First-principles data

| crystal | space group | case | functional | remark | result |
|---|---|---|---|---|---|
| PbNiPt2O6 | Cmmm | - | DFT (LDA) | - | enthalpy of formation -1.03 eV per atom |
| Ti4B2SnPb | P2/m | at the lattice parameters of Ti4C2SnPb | DFT (LDA) | - | average DOS within approximately ±0.2 eV of the Fermi level 0.318 states/eV per atom |
| Ir7Sb | Fm-3m | - | GFN1-xTB (tight binding) | - | bulk modulus B 217 GPa |
| Cu4CoSi2S7 | C2 | - | hybrid DFT (HSE06) | not the ground state | largest atomic spin magnetic moment 2.561 μ_B |
| Cs2CdSnTeSe3 | Cm | - | PBE0 | - | calculated lowest direct band-gap energy E_dir 3.155 eV |
| Ag2BiTlSe4 | C2/m | - | hybrid DFT (HSE06) | - | calculated band gap 0.00 eV |
| RbBaCl3 | R-3 | - | hybrid DFT (HSE06) | doubtful: two programs disagree under PBEsol | direction-averaged hole mass mh (harmonic mean) 4.832 m0 |
| Al4CO4 | Cmc21 | - | MGGAC | doubtful | direction-averaged hole mass mh (harmonic mean) 5.316 m0 |